1. bare Co(0001) surface, reaction Ru(tmm)(CO)3 → C7H5O3Ru* + H* (by C-H scission; Ru(tmm)(CO)3 = tricarbonyl(trimethylenemethane)ruthenium) at a full inhibitor layer of 3-hexyne (bound by hexyne → C6H9* + ½ H2; 3.4 per nm²), less one molecule per cell,, supercell area 1.47 nm², p_gas = 10 Pa: transition-state theory on optB88-vdW//r2SCAN+rVV10 (remark: not checked against measurements; an unconfirmed saddle; the reference layer relaxed to a lower form; with estimated vibrations) Arrhenius activation energy at 250 °C, relative to the adsorbed state 0.79 eV, base-10 logarithm of the unimolecular rate constant from the adsorbed state in s⁻¹ at 250 °C 5.5, log10 of the back-reaction rate constant in s⁻¹ at 250 °C 9.9, base-10 logarithm of the reactive sticking coefficient, 250 °C -4.6
2. the aqueous cleavage of the Si-H bond of Si(SiH3)(PH2)(OH)-H (a cluster model of silicon with phosphorus) by water, 3 further explicit waters, in pure water, associative path: PBE0-D3(BJ)/SMD//B3LYP-D4 (remark: this method missed its lab check) largest free energy barrier at 25 °C measured from the reactants or any preceding minimum 86.3 kJ mol⁻¹, base-10 logarithm of the per-bond Eyring rate (s⁻¹) in neat water at 25 °C -2.3
3. short-circuited ZrN(111)/Pca2_1-HfO2(001)/ZrN(111) heterostructure with each electrode terminated by its N plane, single-domain slab with 8 cation planes, rock-salt-structured ZrN strained to match it, abrupt contacts, P = 0 for cubic fluorite: r2SCAN+rVV10 (remark: not checked against measurements) mean bulk cation–anion polar displacement along the out-of-plane direction 0.29 angstrom
4. 4H-silicon carbide, Cd-for-Si substitution (Cd_Si), lowest formation energy configuration for each q: DFT (r2SCAN) (remark: not checked against measurements) relaxation volume ΔV_rel of the -2 charge state, Fermi energy at the valence band edge 11.7 Å3, charge-state -2 relaxation volume, Fermi level pinned to the conduction band edge 11.0 Å3, gradient of formation energy against tensile biaxial strain, (001) plane, charge -2, p-type limit (E_F at VBM) -232 meV/%, strain derivative of the defect formation energy under uniaxial tension along [100], charge state -2, Fermi level at the VBM -93 meV/%
5. monoclinic HfO2 in P21/c, Se on O's site, in its lowest form at each charge: hybrid DFT (HSE06) (remark: not checked against measurements) acceptor level (0/-1) above E_v 5.51 eV, pressure coefficient of the (0/-1) transition level relative to the valence band maximum 16 meV/GPa, pressure coefficient of the depth of the (0/-1) charge transition level below the conduction band edge -15 meV/GPa
6. gas-phase reaction SnH3(iPr) → SnH2 + C3H8: PBE0-D3(BJ) (remark: not checked against measurements) enthalpy of activation, ΔH‡, at T = 298 K for one step 205.3 kJ mol⁻¹, ΔS^‡ for one step at 298 K, 1 bar 3 J/(mol K)
7. vacuum-separated ZrO2 (011) slab containing 4 cation layers and constructed from the monoclinic structure (space group P21/c), no adsorbates: LDA on r2SCAN+rVV10 geometries (remark: not checked against measurements) surface energy (mean of both faces) 1.62 J/m², ΔE vs. bulk monoclinic (P21/c) 960.0 meV per cation, magnitude of the vacuum potential step across the slab 0.00 eV
8. complexation equilibrium [Fe(H2O)6]²⁺ + Cl⁻ ⇌ [FeCl(H2O)5]⁺ + H2O in water: ωB97M-V/SMD//B3LYP-D4 with no outer waters (remark: this method missed its lab check; the method's mean absolute error on like measurements is 8.1 log units) binding constant expressed as log10 K at 25 °C 7.8, standard reaction Gibbs energy at 25 °C -44.4 kJ mol⁻¹
9. gaseous MoBr2(CO)3, name: dibromotricarbonylmolybdenum: binary-encounter-Bethe (BEB) theory on Hartree-Fock orbitals with an ωB97M-V threshold (remark: not checked against measurements; Hartree-Fock's electronic state may differ from DFT's; a ground state's spin is unsure) ⟨σ_ion v⟩ for Maxwellian electrons at kT_e = 2 eV 5.7e-16 m³/s, ⟨σ_ion v⟩ for Maxwellian electrons at kT_e = 3 eV 4.3e-15 m³/s, ⟨σ_ion v⟩ for Maxwellian electrons at kT_e = 5 eV 2.6e-14 m³/s, ⟨σ_ion v⟩ for Maxwellian electrons at kT_e = 10 eV 1.3e-13 m³/s
10. amorphous 5:1:6 indium-gallium-zinc oxide, O atom (bonded to 2 In, 1 Ga and 1 Zn; 3.24 Å from the defect) at an O vacancy (charge +2; the missing O was bonded to 2 In and 1 Ga; nearest metals In at 2.2 Å, Ga at 2.5 Å, Zn at 3.2 Å, Zn at 3.3 Å and In at 3.3 Å): HSE06 on r2SCAN geometries (remark: such values missed their lab check; a learned potential made the glass; includes a lasting rearrangement of the glass) ¹⁷O C_Q 4.12 MHz
11. polar orthorhombic (Pca21) ZrO2 with Ba on 3.12% of the cation sites and compensating vacancies on 1.56% of the O sites, ε_xx = ε_yy = 0% referred to the polar phase's (001) plane, this phase's own lowest-energy orientation, one SQS realization, Zr31BaO63: DFT (LDA) (remark: not checked against measurements) smallest of the three pseudocubic lattice parameters 5.017 angstrom, b_pc (a_pc ≤ b_pc ≤ c_pc) 5.056 angstrom, longest cell edge in the pseudocubic setting 5.232 angstrom
12. lone copper adatom on suspended monolayer 1H-MoS2 with one Mo vacancy and its entire first S coordination shell of six atoms also vacant: RPBE on r2SCAN+rVV10 geometries (remark: the same calculation in r2SCAN+rVV10 missed its lab check; the empty opening is metastable) binding energy at the most stable site, relative to the free atom (positive = bound) 4.23 eV, ΔE_min (ref. adatom on pristine sheet) -3.45 eV
13. Co(CO) adsorbed on the Co/Si-terminated CoSi2(110) surface: rev-vdW-DF2 (remark: this method missed its lab check) formation energy ΔE_f with respect to solid cobalt and gaseous CH4, H2O and H2 0.03 eV
14. stack of SiO2 on Si3N4, IF2: hybrid DFT (HSE06) (remark: one small model of the interface; this method missed its lab check) valence band maximum of amorphous Si3N4 relative to that of amorphous SiO2 2.33 eV, conduction band step going from amorphous Si3N4 up to amorphous SiO2 0.70 eV
15. gaseous GaMe(NCO), name: (isocyanato)(methyl)gallium: CCSD(T)//ωB97X-D3(BJ) (remark: not checked against measurements) ionization energy without geometry relaxation 7.99 eV, adiabatic ionization energy (AIE) 6.95 eV, electron affinity (vertical) 1.53 eV, adiabatic EA 2.03 eV, VDE of the anion 2.44 eV
16. Ruddlesden-Popper Ba3Zr2O7, stress-free, space group Cmcm, the ideal Ruddlesden-Popper cell's axes a ≤ b, single domain at 0 K and fixed strain: DFT-PBEsol (remark: functionals give different space groups) average total (electronic + ionic) dielectric constant 43.4, ε_a(0) 52.1, b-axis static k value 52.1, static dielectric constant along c 25.9
17. Si(100)-p(2×2) (clean, buckled dimers), C atom (bonded to 3 H and C) of intact adsorbed BuSH, adsorbate coverage of 0.85 per nm²: r2SCAN+rVV10 C–H bond length 1.09 angstrom, bonded C–C distance 1.52 angstrom, perpendicular height above the outermost heavy atom of the adsorbate-free substrate 2.1 angstrom
18. amorphous Al2O3 surface bearing 7.2 OH groups per nm², reaction Ru(tmm)(CO)3 → Ru(tmm)(CO)2* + CO (Ru(tmm)(CO)3 = tricarbonyl(trimethylenemethane)ruthenium) at a full inhibitor layer of acetylacetone (enol) (bound by Hacac + OH* → C5H7O2* + H2O; 3.6 per nm²), less one molecule per cell,, surface cell area 1.11 nm²: optB88-vdW//r2SCAN+rVV10 (remark: not checked against measurements; one patch of a glass that a learned potential made; the slab has a lower form) energy change of reaction from isolated reactants to adsorbed products 1.28 eV, reaction energy from the separated reactants to the separated products 1.41 eV
19. amorphous HfF4, reaction Hf(C2H5)* + 3 F* → Hf vacancy + HfF3(C2H5)(g) at a top Hf atom (originally bonded to 6 F), 1.39 nm² cell: HSE06-D3(BJ)//r2SCAN+rVV10 (remark: not checked against measurements; one site of one small amorphous model) energy cost of releasing the etch product from the surface into the gas phase 2.78 eV
20. a-GaZnO (Ga:Zn = 2:1), O atom (bonded to 1 Ga and 2 Zn at 1.80 to 1.93 Å) (the highest in coupling of 3 such), defect-free, melt-quenched sample 2: DFT (r2SCAN) (remark: such values missed their lab check; a learned potential made the glass) ¹⁷O C_Q 5.84 MHz, quadrupole asymmetry parameter η 0.10
21. clean Si(001)-(2×1) with one top-layer As neighbour that is not bonded to the reaction site, at the nearest like site, reaction Si2H6(g) → Si2H5* + H* (dissociative adsorption) at the two atoms of one dimer (bare Si and bare Si), 2.36 nm² supercell: transition-state theory on rev-vdW-DF2//r2SCAN+rVV10 (remark: r2SCAN+rVV10 missed its lab check on barriers) log10 of the reaction rate per free site in s⁻¹ from the gas at 1 Torr and 400 °C 3.1, log10 of the reaction rate per free site in s⁻¹ from the gas at 1 Torr and 600 °C 2.7, log10 of the reaction rate per free site in s⁻¹ from the gas at 1 Torr and 800 °C 2.5, log10 of the reaction rate per free site in s⁻¹ from the gas at 1 Torr and 1000 °C 2.4, log₁₀ of the first-order rate constant for reaction from the adsorbed state, in s⁻¹, at 400 °C 9.8, log₁₀ of the first-order rate constant for reaction from the adsorbed state, in s⁻¹, at 600 °C 10.2
22. amorphous InGaZnO4 (cooled at 270 K/ps), In atom (bonded to 6 O; 3.52 Å from the defect) at an O vacancy (charge 0; the missing O was bonded to 1 In and 2 Ga; nearest metals Ga at 1.7 Å, In at 2.0 Å, Ga at 2.1 Å, Ga at 3.0 Å and Zn at 3.3 Å): LAK on r2SCAN geometries (remark: such values missed their lab check, which had only other elements; a learned potential made the glass) ¹¹⁵In quadrupolar coupling constant C_Q 139 MHz
23. gas-phase reaction of Al(CH3)2Cl with (CH3)2NNH2 to form Al(CH3N(CH3)NH)(CH3)2 by proton transfer and HCl elimination: ωB97X-D3(BJ) ΔS of reaction at 1 bar and 298 K -34.3 J/(mol K), zero-point vibrational energy contribution to the heat of reaction -12.9 kJ mol⁻¹
24. amorphous carbon-doped silicon oxide (SiCOH) with a methyl/Si molar ratio of unity (represented by Si22C22O33H66), one triplet O2 molecule, lowest-energy site in one cell, centered 1.1 Å from the nearest atom of the pristine glass, shortest contact O–H 2.60 Å: r2SCAN on r2SCAN+rVV10 geometries (remark: not checked against measurements; the glass is a bond-switching model; the search can miss sites where the gas takes an electron or reacts) insertion energy (from the gas phase, negative when bound) -0.04 eV